Relaxed structures from a DFT study of an O vacancy near the interface of Al2O3 on cation-terminated In0.5Ga0.5As(001)

They can include metastable forms and reference structures, such as a clean host or a free molecule. Learned potentials proposed many of the starting structures, and made any amorphous part.

A reaction's end (Al58As48Ga28H3In28O97, charge +1), relaxed in HSE06:
262
Lattice="11.849 0 0 0 11.7451 0 0.4268 0.5867 31.418" pbc="T T T"
In 6.521 5.721 0.012
Ga 9.046 3.097 0.053
O 7.903 10.636 0.091
In 0.518 0.064 0.161
Ga 2.835 3.188 0.338
Ga 9.13 9.171 0.367
In 0.342 5.741 0.547
In 6.117 11.748 0.535
Ga 2.979 9.133 0.863
As 4.474 4.711 1.54
As 7.717 7.464 1.649
As 7.683 1.749 1.655
As 10.266 4.529 1.727
As 10.556 10.608 1.761
As 1.748 1.62 1.877
As 1.72 7.412 1.953
As 4.486 10.526 2.085
In 6.011 3.222 3.097
Ga 9.077 0.237 3.153
In 0.073 3.079 3.239
Ga 8.964 6.068 3.232
Ga 3.247 6.017 3.289
In 6.15 8.849 3.256
In 0.088 9.05 3.296
Ga 3.081 0.281 3.445
As 7.702 10.473 4.617
As 10.341 1.67 4.735
As 4.542 1.754 4.729
As 1.75 4.566 4.65
As 7.612 4.591 4.679
As 10.372 7.51 4.697
As 4.488 7.534 4.767
As 1.725 10.462 4.775
In 6.111 0.185 6.134
In 0.17 6.061 6.142
Ga 9.023 9.024 6.146
In 0.111 0.211 6.202
Ga 3.103 3.157 6.181
Ga 8.988 3.152 6.174
In 6.083 6.061 6.215
Ga 3.105 9.017 6.219
As 1.725 1.695 7.634
As 7.645 1.676 7.645
As 10.386 4.619 7.61
As 1.718 7.551 7.643
As 7.656 7.582 7.639
As 4.484 10.507 7.629
As 10.365 10.478 7.641
As 4.453 4.617 7.653
Ga 3.096 0.226 9.091
Ga 9.015 0.213 9.111
In 6.049 3.149 9.117
In 11.966 3.155 9.11
Ga 3.09 6.091 9.102
Ga 9.035 6.105 9.079
In 6.045 9.032 9.121
In 11.957 9.016 9.11
As 7.651 4.659 10.546
As 1.694 10.517 10.542
As 4.443 1.696 10.572
As 10.381 1.68 10.581
As 1.693 4.664 10.56
As 4.457 7.539 10.574
As 10.383 7.54 10.584
As 7.641 10.502 10.577
In 6.079 0.267 12.036
Ga 3.061 3.195 11.993
Ga 9.018 3.199 12.007
Ga 3.036 9.012 11.97
Ga 8.992 9.005 12.025
In 6.08 6.108 12.072
In 11.978 6.107 12.093
In 11.973 11.965 12.073
As 4.42 10.483 13.36
As 1.677 1.796 13.482
As 7.646 1.792 13.488
As 4.44 4.63 13.48
As 10.382 4.619 13.54
As 10.341 10.461 13.488
As 1.689 7.627 13.55
As 7.671 7.564 13.572
Ga 3.097 11.999 14.751
Ga 3.079 6.102 14.925
In 6.007 9.117 14.889
Ga 9.009 12.012 14.876
In 5.989 3.177 15.004
In 11.948 3.201 15.091
Ga 9.041 6.051 15.056
In 11.83 8.982 15.058
As 1.618 10.697 16.208
As 4.508 1.475 16.339
As 7.464 10.757 16.293
As 4.515 7.55 16.374
As 10.374 1.581 16.475
As 7.655 4.541 16.516
As 1.772 4.702 16.475
As 10.399 7.433 16.668
Ga 2.918 9.05 17.404
Ga 8.764 9.104 17.48
Ga 3.068 2.915 17.631
In 6.433 6.44 17.786
In 0.429 0.509 17.985
Ga 8.877 2.82 17.987
O 1.539 8.009 18.149
In 6.092 0.4 18.266
In 0.509 6.197 18.28
O 7.385 8.161 18.378
O 1.617 2.136 18.592
O 7.837 1.513 18.918
O 4.324 3.356 18.949
H 9.657 3.693 19.011
O 2.843 10.028 19.078
O 8.758 10.17 19.094
O 3.358 6.044 19.512
O 4.357 0.726 19.604
Al 1.373 9.006 19.571
Al 7.231 9.31 19.73
O 5.746 10.278 19.659
O 0.72 4.643 19.756
Al 4.568 4.865 19.785
O 6.06 5.853 19.779
O 11.532 9.368 19.826
O 11.649 11.791 19.907
Al 1.16 2.98 20.072
Al 10.199 10.65 20.095
Al 4.057 10.814 20.134
O 11.804 6.983 20.455
Al 4.39 2.28 20.568
Al 8.027 1.517 20.733
O 11.481 2.525 20.844
O 6.29 2.252 20.892
O 2.277 8.355 20.944
Al 3.101 6.844 20.988
O 9.584 0.511 21.09
O 2.605 2.964 21.096
Al 0.473 5.542 21.232
O 7.206 8.232 21.177
Al 6.202 6.742 21.338
Al 11.032 8.362 21.315
O 4.761 4.061 21.374
O 9.613 9.538 21.368
O 8.589 3.134 21.49
Al 11.442 0.843 21.57
O 3.194 10.669 21.79
Al 6.724 3.733 21.888
O 7.367 11.993 21.926
Al 10.313 3.321 21.951
O 2.131 5.696 21.993
O 4.558 6.964 21.971
O 4.324 1.245 22.171
O 10.987 4.949 22.24
O 6.949 5.48 22.343
O 1.242 0.966 22.378
Al 3.08 4.115 22.435
O 9.924 7.421 22.478
Al 8.518 8.577 22.455
O 0.346 9.074 22.512
Al 2.161 9.294 22.451
Al 6.004 1.151 22.6
Al 8.998 11.55 22.786
Al 2.879 12.169 22.794
O 10.88 11.479 22.988
O 11.01 2.423 23.305
O 6.543 2.757 23.345
Al 10.301 6.058 23.493
O 1.615 3.789 23.624
O 2.874 8.133 23.616
O 8.568 9.999 23.614
O 4.168 4.796 23.691
Al 1.02 2.108 23.774
Al 3.804 6.595 23.77
O 7.63 7.724 23.821
Al 11.801 10.253 23.785
O 8.874 1.2 23.957
Al 7.311 6.02 24.022
O 1.774 10.36 24.056
O 2.793 1.325 24.345
O 8.967 5.218 24.253
O 6.207 0.525 24.373
O 11.72 6.386 24.528
Al 7.37 1.839 24.568
Al 1.176 5.142 24.737
O 5.26 6.869 24.716
Al 10.31 1.778 24.925
Al 8.191 8.989 25.038
Al 2.37 9.007 25.065
O 12.085 1.521 25.242
Al 5.043 4.72 25.238
O 2.626 5.972 25.24
O 11.011 9.613 25.228
O 6.804 4.873 25.263
O 6.359 9.604 25.39
O 9.469 7.619 25.612
Al 11.372 7.823 25.749
Al 8.535 4.236 25.761
Al 5.357 8.227 25.837
Al 6.1 11.303 25.849
Al 3.701 1.521 25.861
O 10.233 3.441 25.869
O 7.846 2.592 26.026
O 4.613 3.095 25.961
O 1.225 8.365 26.216
O 3.696 8.805 26.188
O 9.758 0.598 26.309
O 1.013 4.381 26.345
O 4.588 11.872 26.511
O 8.571 9.808 26.604
Al 10.267 10.601 26.639
Al 0.754 1.098 26.822
O 4.52 5.409 26.899
Al 2.637 5.135 26.991
O 12.09 11.227 27.05
O 2.399 1.531 27.104
Al 11.431 3.717 27.142
O 6.489 7.585 27.085
Al 9.331 6.797 27.159
O 6.973 12.096 27.238
O 8.686 5.18 27.303
O 11.103 6.779 27.263
Al 8.449 1.402 27.376
Al 2.604 8.128 27.547
Al 4.836 3.694 27.74
Al 7.417 9.061 27.84
O 11.611 2.126 27.915
O 1.944 6.489 27.936
Al 5.547 6.4 28.132
O 3.085 3.85 28.213
O 10.745 9.561 28.227
O 5.79 9.869 28.291
Al 5.373 12.074 28.346
O 4.88 2.099 28.437
O 4.12 7.601 28.406
O 8.619 2.78 28.513
O 6.197 4.699 28.511
Al 12.186 6.253 28.493
O 8.743 7.669 28.505
Al 12.201 10.45 28.585
Al 3.079 1.96 28.742
Al 7.934 4.326 28.745
O 1.893 9.495 28.735
O 11.766 4.573 28.764
O 9.284 12.217 28.874
O 3.646 11.904 29.12
Al 10.723 1.367 29.279
O 8.102 9.81 29.287
Al 5.152 8.639 29.373
Al 9.604 8.907 29.411
O 6.143 7.207 29.744
O 11.847 11.76 29.742
Al 2.99 10.484 29.779
Al 8.021 11.436 29.785
O 1.752 2.134 29.948
H 0.748 8.003 29.941
O 6.427 12.147 29.88
Al 0.676 3.512 30.02
O 12.077 7.192 30.023
O 8.312 4.813 30.455
O 10.923 2.69 30.553
O 4.172 9.405 30.571
H 4.202 3.159 30.677
O 1.615 4.602 31.089
O 2.156 10.728 31.302
